{"formula": "La2InGe2", "sg": "P4/mbm", "xc": "DFT (r2SCAN)", "ε″ (interband, 3 eV)": 15, "ε″ (interband, 5 eV)": 7.1}
{"formula": "Rh3Y2Ge", "sg": "P63/mmc, No. 194", "xc": "DFT (r2SCAN)", "ε″ (interband, 0.5 eV)": 60, "ε″ (interband, 0.75 eV)": 45, "ε″ (interband, 1 eV)": 36, "ε″ (interband, 1.25 eV)": 34, "ε″ (interband, 1.5 eV)": 29, "ε″ (interband, 2 eV)": 27}